[r²SCAN+rVV10] BiMg2KRbSb in Imm2 (remark: doubtful): hole effective mass (harmonic mean over directions) = 0.490 m0
[MACE-MPA-0 (machine-learned potential)] Sc6O5 in C2/m, (0 1 0) surface plane, 14.1 Å film: E_surf = 1.36 J/m2